## SiC (F-43m), S on C's site at the Si core of the Lomer edge dislocation, Burgers vector 1/2⟨110⟩, line along ⟨110⟩, glide plane (001), core structure: 5/7 ring, one defect per 12.3 Å of line
r2SCAN meta-GGA results
remark: not checked against measurements; the crystal between the cell's cores is strongly sheared
charge transition level ε(+2/+1) at the dislocation core, relative to the bulk VBM: 1.43 eV